Compound & Symmetry & System & Method & Remark & Width-normalized ballistic conductance at ΔEF = -0.2 eV [G₀/nm] & Width-normalized ballistic conductance at ΔEF = -0.1 eV [G₀/nm] & Width-normalized ballistic conductance at ΔEF = +0.1 eV [G₀/nm] & Width-normalized ballistic conductance at ΔEF = +0.2 eV [G₀/nm] \\
\hline
Cu & #225 & freestanding (100) thin film (t = 0.18 nm), 1-atomic-layer slab, [001] transport direction, 300 K & PBEsol on rescaled r2SCAN geometries & not checked against measurements & 3.18 & 3.14 & 3.23 & 3.28 \\
NiAl & Pm-3m & free-standing 1.42 nm thick (110) film, 7 atomic layers, 300 K, current along [001] & DFT (r2SCAN) & not checked against measurements & 16.9 & 17.2 & 17.5 & 17.2 \\